Simulation summary

At the GGA-PBEsol level, a neutral He interstitial in AlMnTlF₆ in P312 (relative to the pure elements, supercell of 27 atoms) shows a defect formation energy of 0.11 eV.